Computed values

compound, symmetry, case, theory, remark, result
trigonal Au3Ag3In2, P3m1, "V_In^0 center (next to 3 Ag and 6 In), 32-site supercell", PBEsol, -, density of states within about 0.4 eV of the Fermi level 0.343 states/eV per atom
rhombohedral Ba3Mg2Al7, R-3m, "Cd_Al center (6-fold site), 1 in every 28 substituted", HSE06, -, density of states within about 0.4 eV of the Fermi level 0.398 states/eV per atom
rhombohedral LaYSbBi, R3m, "Zr_La center, 25% Zr doping", r2SCAN+SOC, -, density of states within about 0.4 eV of the Fermi level 0.302 states/eV per atom
rhombohedral molybdenum triboride, R-3m, "Al_B center, 1 in every 24 substituted", TM, -, density of states within about 0.4 eV of the Fermi level 0.142 states/eV per atom
TaCo6Al5, Cmmm, "neutral Al vacancy (site 3 of 3), 36-atom cell", r²SCAN, doubtful, density of states within about 0.4 eV of the Fermi level 0.398 states/eV per atom; spin polarisation near the Fermi level 35.09 %; net spin moment of the cell 4.694 μB; largest spin moment on one atom 0.904 μB
monoclinic AuInSn, Cm, "Pb_In center (site 2 of 4), 1 in every 12 substituted", HSE06, -, density of states within about 0.4 eV of the Fermi level 0.324 states/eV per atom
orthorhombic Mg2ScPd, Cmcm, "Zn_Mg center, 1 in every 12 substituted", HSE06, -, density of states within about 0.4 eV of the Fermi level 0.494 states/eV per atom
tetragonal iron disilicide, P4/mmm, "Pt_Si center, 1 in every 16 substituted", r²SCAN, -, density of states within about 0.4 eV of the Fermi level 0.297 states/eV per atom
orthorhombic Ti3GeN, Cmcm, "C_i^0 center, 30-site supercell", HSE06, -, density of states within about 0.4 eV of the Fermi level 0.374 states/eV per atom
BaZnAl3, I4mm, "neutral Zn vacancy, 45-atom cell", PBEsol, -, density of states within about 0.4 eV of the Fermi level 0.381 states/eV per atom
trigonal Y9Al3N2, P-3m1, -, TM, -, density of states within about 0.4 eV of the Fermi level 0.698 states/eV per atom
tetragonal MgLaRhSi2, I-4m2, -, r2SCAN+SOC, -, density of states within about 0.4 eV of the Fermi level 0.461 states/eV per atom
epsilon-FeSi-type nickel monosilicide, -, "C_Si center, 1 in every 16 substituted", LDA, -, density of states within about 0.4 eV of the Fermi level 0.334 states/eV per atom
cubic Mg2VO4, Fd-3m, "Br_O center, 1 in every 16 substituted", PBEsol+U, -, density of states within about 0.4 eV of the Fermi level 0.072 states/eV per atom; spin polarisation near the Fermi level 99.72 %; net spin moment of the cell 5 μB; largest spin moment on one atom 1.754 μB
monoclinic FeCo5Ga6, C2/m, "Si_Ga center (next to 6 Co and 2 Fe), 1 in every 12 substituted", r²SCAN, -, density of states within about 0.4 eV of the Fermi level 0.472 states/eV per atom
WTiO4, I-4m2, -, LDA, doubtful: a reported test of magnetic order or of stability may not show what is said of it, density of states within about 0.4 eV of the Fermi level 0.334 states/eV per atom
Ru7Rh2Ni, P3m1, "Co substituting for Ru (site 5 of 7), 3.57% Co", SG4, -, density of states within about 0.4 eV of the Fermi level 1.045 states/eV per atom
rhombohedral In3Te4, R-3m, "Pb_In center (site 1 of 2), 1 in every 12 substituted", r2SCAN+D3(BJ), -, density of states within about 0.4 eV of the Fermi level 0.208 states/eV per atom
rhombohedral Ba8Pd3Cu, R-3m, "V_Ba^0 center (next to 3 Pd), 24-site supercell", HSE06, -, density of states within about 0.4 eV of the Fermi level 0.606 states/eV per atom
LaPd4Ge2, P42/mnm, -, MS-B86bl, -, density of states within about 0.4 eV of the Fermi level 0.541 states/eV per atom
rhombohedral FeCo2, R3m, "V_Co^0 center (6-fold site), 24-site supercell", HSE06, -, density of states within about 0.4 eV of the Fermi level 0.329 states/eV per atom; spin polarisation near the Fermi level -37.29 %; net spin moment of the cell 53.13 μB; largest spin moment on one atom 3.354 μB
delta′-dititanium nitride, -, "vanadium on the titanium site, 5% V doping", r2SCAN+D3(BJ)-ATM, -, density of states within about 0.4 eV of the Fermi level 0.474 states/eV per atom
orthorhombic YCu4, Fmmm, "Zr_Y center, 1 in every 6 substituted", r2SCAN+SOC, -, density of states within about 0.4 eV of the Fermi level 0.446 states/eV per atom
trigonal Hf2NbS3Te3, P3m1, "Bi_Nb center, 1 in every 4 substituted", optB88-vdW, -, density of states within about 0.4 eV of the Fermi level 0.355 states/eV per atom
cubic Ti4P3, I-43d, "As_P center, 1 in every 12 substituted", PBEsol, -, density of states within about 0.4 eV of the Fermi level 0.693 states/eV per atom
tetragonal Ir3RhCo4Al8, P4/mmm, -, PBEsol, -, density of states within about 0.4 eV of the Fermi level 0.367 states/eV per atom; spin polarisation near the Fermi level 7.91 %; largest spin moment on one atom 0.287 μB; energy of mixing from RhCoAl2 and IrCoAl2 in the P4/mmm structure -4.806 meV/atom
trigonal HfNb2V3N6, P3m1, -, r2SCAN+rVV10, -, density of states within about 0.4 eV of the Fermi level 0.345 states/eV per atom
MgZrRuRh, P4mm, "Li substituting for Mg, 1 in 8", PBEsol, -, density of states within about 0.4 eV of the Fermi level 0.526 states/eV per atom
orthorhombic Ca5InSi2, Fmmm, "N_i^0 center, 32-site supercell", r²SCAN, -, density of states within about 0.4 eV of the Fermi level 0.522 states/eV per atom
tetragonal YCoAl5, P4/mmm, -, WC, -, density of states within about 0.4 eV of the Fermi level 0.314 states/eV per atom
orthorhombic YMnAlS4, Imma, "V_Y^0 center, 28-site supercell", LDA, not the ground state, density of states within about 0.4 eV of the Fermi level 0.300 states/eV per atom; spin polarisation near the Fermi level 56.30 %; net spin moment of the cell 16.52 μB; largest spin moment on one atom 3.851 μB
trigonal Mg3RhPt2, P-3m1, "V_Rh^0 center, 48-site supercell", HSE06, -, density of states within about 0.4 eV of the Fermi level 0.184 states/eV per atom